Calculated properties

Q: What does DD-RSH-CAM give for interstitial W in Ge4Se3S (space group P-1) (an ordered alloy)?
A: The nearest-neighbour W–S distance, charge state +4 is 2.41 angstrom, the nearest-neighbour W–S distance, charge state +3 is 2.41 angstrom, the nearest-neighbour W–S distance, charge state +2 is 2.38 angstrom, the nearest-neighbour W–S distance, charge state +1 is 2.40 angstrom, the nearest-neighbour W–Ge distance, charge state 0 is 2.45 angstrom and the nearest-neighbour W–Ge distance, charge state -2 is 2.48 angstrom.